According to r²SCAN+rVV10 shifted to the HSE06 gap, C12H18N4O6U in #2 has a long-wavelength limit of the optical refractive index n∞ of 1.68, an electronic dielectric constant of 2.83, a 589 nm refractive index of 1.71, a long-wavelength birefringence of 0.149, a birefringence at 589 nm of 0.159 and an Abbe's number of 35.
According to r²SCAN shifted to the HSE06 gap, GeAs2O4 in #14 has a long-wavelength limit of the optical refractive index n∞ of 1.99, an electronic dielectric constant of 3.97, a 589 nm refractive index of 2.05, a long-wavelength birefringence of 0.064, a birefringence at 589 nm of 0.073 and an Abbe's number of 24.
According to r²SCAN shifted to the HSE06 gap, Tb2O2Te in I4/mmm has a long-wavelength limit of the optical refractive index n∞ of 2.51, an electronic dielectric constant of 6.30, a 589 nm refractive index of 2.69, a long-wavelength birefringence of 0.242, a birefringence at 589 nm of 0.345 and an energy at which direct absorption first reaches 1 per micrometre of 2.97 eV.
At the r²SCAN+rVV10 shifted to the HSE06 gap level, C20H17N3 in P21 shows a long-wavelength limit of the optical refractive index n∞ of 1.98, an electronic dielectric constant of 3.93, a 589 nm refractive index of 2.33, a long-wavelength birefringence of 0.583, a birefringence at 589 nm of 1.273 and an energy at which direct absorption first reaches 1 per micrometre of 2.28 eV.
At the r²SCAN+rVV10 shifted to the HSE06 gap level, CdY2Cl8 in #12 shows a long-wavelength limit of the optical refractive index n∞ of 1.87, an electronic dielectric constant of 3.50, a 589 nm refractive index of 1.91, a long-wavelength birefringence of 0.087, a birefringence at 589 nm of 0.095 and an Abbe's number of 37.
At the r²SCAN shifted to the HSE06 gap level, CaBF5 in #15 shows a long-wavelength limit of the optical refractive index n∞ of 1.32, an electronic dielectric constant of 1.76, a 589 nm refractive index of 1.33, a long-wavelength birefringence of 0.027, a birefringence at 589 nm of 0.028 and an Abbe's number of 120.
According to r²SCAN+rVV10 shifted to the HSE06 gap, Cs4H2IBr in P2/m has a long-wavelength limit of the optical refractive index n∞ of 1.68, an electronic dielectric constant of 2.83, a 589 nm refractive index of 1.72, a long-wavelength birefringence of 0.017, a birefringence at 589 nm of 0.020 and an Abbe's number of 24.
According to r²SCAN shifted to the HSE06 gap, LuHPo in #187 has a long-wavelength limit of the optical refractive index n∞ of 3.24, an electronic dielectric constant of 10.5, a 589 nm refractive index of 3.71, a long-wavelength birefringence of 0.217, a birefringence at 589 nm of 0.236 and an energy at which direct absorption first reaches 1 per micrometre of 2.26 eV.
According to r²SCAN shifted to the HSE06 gap, Na4Sc3VSe8 in R-3m has a long-wavelength limit of the optical refractive index n∞ of 2.53, an electronic dielectric constant of 6.40, a 589 nm refractive index of 2.68, a long-wavelength birefringence of 0.268, a birefringence at 589 nm of 0.288 and an energy at which direct absorption first reaches 1 per micrometre of 1.53 eV.
According to r²SCAN shifted to the HSE06 gap, Cd2K2Ge2O7 in #162 has a long-wavelength limit of the optical refractive index n∞ of 1.80, an electronic dielectric constant of 3.26, a 589 nm refractive index of 1.84, a long-wavelength birefringence of 0.034, a birefringence at 589 nm of 0.036 and an Abbe's number of 36.
According to r²SCAN+rVV10 shifted to the HSE06 gap, C11H14ClN3O in #4 has a long-wavelength limit of the optical refractive index n∞ of 1.78, an electronic dielectric constant of 3.17, a 589 nm refractive index of 1.83, a long-wavelength birefringence of 0.256, a birefringence at 589 nm of 0.297 and an Abbe's number of 21.
At the r²SCAN+U shifted to the HSE06 gap level, CeNaRb2Cl6 in #225 shows a long-wavelength limit of the optical refractive index n∞ of 1.55, an electronic dielectric constant of 2.41, a 589 nm refractive index of 1.57, an Abbe's number of 60, an energy at which direct absorption first reaches 1 per micrometre of 6.04 eV and a calculated absorption onset relative to the band gap of 1.32 eV.
According to r²SCAN shifted to the HSE06 gap, Na3Sc(PO4)2 in C2/m has a long-wavelength limit of the optical refractive index n∞ of 1.62, an electronic dielectric constant of 2.61, a 589 nm refractive index of 1.63, a long-wavelength birefringence of 0.023, a birefringence at 589 nm of 0.025 and an Abbe's number of 63.
According to r²SCAN shifted to the HSE06 gap, Eu(BH4)2 in Fdd2 has a long-wavelength limit of the optical refractive index n∞ of 1.67, an electronic dielectric constant of 2.79, a 589 nm refractive index of 1.72, a long-wavelength birefringence of 0.033, a birefringence at 589 nm of 0.043 and an Abbe's number of 15.
According to r²SCAN shifted to the HSE06 gap + SOC, KTlIn2Te4 in I422 has a long-wavelength limit of the optical refractive index n∞ of 3.04, an electronic dielectric constant of 9.21, a 589 nm refractive index of 3.82, a long-wavelength birefringence of 0.225, a birefringence at 589 nm of 0.332 and an energy at which direct absorption first reaches 1 per micrometre of 1.83 eV.
At the r²SCAN+rVV10 shifted to the HSE06 gap level, GdNa3Br6 in #14 shows a long-wavelength limit of the optical refractive index n∞ of 1.74, an electronic dielectric constant of 3.02, a 589 nm refractive index of 1.76, a long-wavelength birefringence of 0.008, a birefringence at 589 nm of 0.009 and an Abbe's number of 40.
At the r²SCAN+rVV10 shifted to the HSE06 gap level, TaCs2Cl6 in #225 shows a long-wavelength limit of the optical refractive index n∞ of 1.93, an electronic dielectric constant of 3.71, a 589 nm refractive index of 1.67, an energy at which direct absorption first reaches 1 per micrometre of 1.51 eV, a calculated absorption onset relative to the band gap of 0.14 eV and an energy at which direct absorption first reaches 10 per micrometre of 1.51 eV.
According to r²SCAN shifted to the HSE06 gap, WIn6O12 in #148 has a long-wavelength limit of the optical refractive index n∞ of 2.12, an electronic dielectric constant of 4.50, a 589 nm refractive index of 2.19, a long-wavelength birefringence of 0.049, a birefringence at 589 nm of 0.056 and an Abbe's number of 21.
At the r²SCAN+rVV10 shifted to the HSE06 gap level, C12H30Cl3CoN6 in #148 shows a long-wavelength limit of the optical refractive index n∞ of 1.69, an electronic dielectric constant of 2.85, a 589 nm refractive index of 1.71, a long-wavelength birefringence of 0.033, a birefringence at 589 nm of 0.038 and an Abbe's number of 41.
According to r²SCAN+U shifted to the HSE06 gap, ZnCrF6 in R-3 has a long-wavelength limit of the optical refractive index n∞ of 1.65, an electronic dielectric constant of 2.72, a 589 nm refractive index of 1.68, a long-wavelength birefringence of 0.013, a birefringence at 589 nm of 0.016 and an Abbe's number of 24.
According to r²SCAN shifted to the HSE06 gap + SOC, IrSe2F in #156 has a long-wavelength limit of the optical refractive index n∞ of 3.02, an electronic dielectric constant of 9.10, a 589 nm refractive index of 3.67, a long-wavelength birefringence of 0.672, a birefringence at 589 nm of 1.095 and an energy at which direct absorption first reaches 1 per micrometre of 2.22 eV.
According to r²SCAN shifted to the HSE06 gap, Ba3Li4As4 in #71 has a long-wavelength limit of the optical refractive index n∞ of 2.88, an electronic dielectric constant of 8.29, a 589 nm refractive index of 3.16, a long-wavelength birefringence of 0.118, a birefringence at 589 nm of 0.221 and an energy at which direct absorption first reaches 1 per micrometre of 1.57 eV.
At the r²SCAN+rVV10 shifted to the HSE06 gap level, PmRb3Sb2Te6 in #12 shows a long-wavelength limit of the optical refractive index n∞ of 3.14, an electronic dielectric constant of 9.83, a 589 nm refractive index of 5.04, a long-wavelength birefringence of 0.439, a birefringence at 589 nm of 2.268 and an energy at which direct absorption first reaches 1 per micrometre of 2.07 eV.
At the r²SCAN+rVV10 shifted to the HSE06 gap level, ZnLiCsTe2 in #119 shows a long-wavelength limit of the optical refractive index n∞ of 2.38, an electronic dielectric constant of 5.69, a 589 nm refractive index of 2.58, a long-wavelength birefringence of 0.051, a birefringence at 589 nm of 0.079 and an energy at which direct absorption first reaches 1 per micrometre of 2.57 eV.
According to r²SCAN shifted to the HSE06 gap, SrNaAsO4 in #62 has a long-wavelength limit of the optical refractive index n∞ of 1.62, an electronic dielectric constant of 2.63, a 589 nm refractive index of 1.64, a long-wavelength birefringence of 0.022, a birefringence at 589 nm of 0.023 and an Abbe's number of 54.
At the r²SCAN+U+rVV10 shifted to the HSE06 gap level, MnZnTl2Br6 in #79 shows a long-wavelength limit of the optical refractive index n∞ of 2.13, an electronic dielectric constant of 4.52, a 589 nm refractive index of 2.21, a long-wavelength birefringence of 0.030, a birefringence at 589 nm of 0.040 and an Abbe's number of 19.
At the r²SCAN shifted to the HSE06 gap level, GaTlSb2O8 in #65 shows a long-wavelength limit of the optical refractive index n∞ of 2.03, an electronic dielectric constant of 4.14, a 589 nm refractive index of 2.10, a long-wavelength birefringence of 0.110, a birefringence at 589 nm of 0.094 and an energy at which direct absorption first reaches 1 per micrometre of 2.90 eV.
According to r²SCAN shifted to the HSE06 gap, AgCaF4 in #140 has a long-wavelength limit of the optical refractive index n∞ of 1.64, an electronic dielectric constant of 2.69, a 589 nm refractive index of 1.69, a long-wavelength birefringence of 0.105, a birefringence at 589 nm of 0.142 and an Abbe's number of 14.
According to r²SCAN shifted to the HSE06 gap, CaU2Si2O10(OH)2·5H2O in P21 has a long-wavelength limit of the optical refractive index n∞ of 1.68, an electronic dielectric constant of 2.83, a 589 nm refractive index of 1.71, a long-wavelength birefringence of 0.075, a birefringence at 589 nm of 0.066 and an Abbe's number of 32.
According to r²SCAN shifted to the HSE06 gap, TiCaNa2O4 in #121 has a long-wavelength limit of the optical refractive index n∞ of 1.71, an electronic dielectric constant of 2.94, a 589 nm refractive index of 1.74, a long-wavelength birefringence of 0.044, a birefringence at 589 nm of 0.047 and an Abbe's number of 35.
According to r²SCAN shifted to the HSE06 gap, AgTl3Na4O8 in #12 has a long-wavelength limit of the optical refractive index n∞ of 2.24, an electronic dielectric constant of 5.00, a 589 nm refractive index of 2.54, a long-wavelength birefringence of 0.387, a birefringence at 589 nm of 0.439 and an energy at which direct absorption first reaches 1 per micrometre of 2.17 eV.
At the r²SCAN shifted to the HSE06 gap level, HfMgF6 in #148 shows a long-wavelength limit of the optical refractive index n∞ of 1.41, an electronic dielectric constant of 2.00, a 589 nm refractive index of 1.42, a long-wavelength birefringence of 0.000, a birefringence at 589 nm of 0.000 and an Abbe's number of 93.